Computed values

With rev-vdW-DF2, we obtain for hydrogen abstraction from NH3* by hfac* yielding NH2* and Hhfac* on the (0001) face of ruthenium (Hhfac: hexafluoroacetylacetone (enol), hfac: hexafluoroacetylacetonate) a N–H distance in the transition state, breaking bond of 1.89 Å, a r(O···H) of the newly forming bond in the transition structure of 1.01 Å, an imaginary frequency of the transition state (magnitude, rigid slab) of 207 1/cm, a net atomic Bader charges summed over the adsorbate in the transition state of -1.38 e and a ZPE correction to E_a,fwd of -0.07 eV.
With rev-vdW-DF2, we obtain for Ta(CH3)2(NH)Cl2* → Ta(CH3)2NCl2* + H* on the N-terminated ε-TaN(10-11) surface (remark: a reactant or product has no intact minimum) a N–H distance in the transition state, breaking bond of 1.29 Å, an imaginary frequency of the transition state (magnitude, rigid slab) of 1231 1/cm and a net atomic Bader charges summed over the adsorbate in the transition state of -1.34 e.
With rev-vdW-DF2, we obtain for the H-transfer step from adsorbed CH3NH2 to the Rh(111) surface, CH3NH2* → CH3NH* + H* a N–H distance in the transition state, breaking bond of 1.65 Å, an imaginary frequency of the transition state (magnitude, rigid slab) of 978 1/cm, a net atomic Bader charges summed over the adsorbate in the transition state of -0.11 e and a ZPE correction to E_a,fwd of -0.28 eV.
With rev-vdW-DF2, we obtain for the surface reaction Mo(NH)Br3(ads) → MoNBr3(ads) + H(ads) on the Mo/N-terminated (001) plane of β-Mo2N a N–H distance in the transition state, breaking bond of 1.41 Å, an imaginary frequency of the transition state (magnitude, rigid slab) of 1345 1/cm, a net atomic Bader charges summed over the adsorbate in the transition state of -1.31 e and a ZPE correction to E_a,fwd of -0.16 eV.
Calculations on NHCHCHN(ads) → NCHCHN(ads) + H(ads) on NiAl(110) with mixed Al/Ni termination with rev-vdW-DF2 yield a N–H distance in the transition state, breaking bond of 1.32 Å, an imaginary frequency of the transition state (magnitude, rigid slab) of 1110 1/cm, a net atomic Bader charges summed over the adsorbate in the transition state of -2.28 e and a ZPE correction to E_a,fwd of -0.20 eV.
With rev-vdW-DF2, we obtain for the reaction Ti(NH3)I2* → Ti(NH2)I2* + H* on N/Ti-terminated TiN(100) a N–H distance in the transition state, breaking bond of 1.35 Å, an imaginary frequency of the transition state (magnitude, rigid slab) of 1333 1/cm, a net atomic Bader charges summed over the adsorbate in the transition state of 0.11 e and a ZPE correction to E_a,fwd of -0.14 eV.
With rev-vdW-DF2, we obtain for NH3* → NH2* + H* on ethylbenzene-precovered Mo(110) (1.7 molecules/nm²) (1.75 nm² cell, PhEt: ethylbenzene) (remark: the search may have missed a lower arrangement of the layer) a N–H distance in the transition state, breaking bond of 1.32 Å, an imaginary frequency of the transition state (magnitude, rigid slab) of 1277 1/cm, a net atomic Bader charges summed over the adsorbate in the transition state of -0.35 e and a ZPE correction to E_a,fwd of -0.19 eV.
With rev-vdW-DF2, we obtain for the reaction CH3NH2* → CH3NH* + H* on Al-terminated RuAl(100) a N–H distance in the transition state, breaking bond of 1.45 Å, an imaginary frequency of the transition state (magnitude, rigid slab) of 1316 1/cm, a net atomic Bader charges summed over the adsorbate in the transition state of -0.63 e and a ZPE correction to E_a,fwd of -0.24 eV.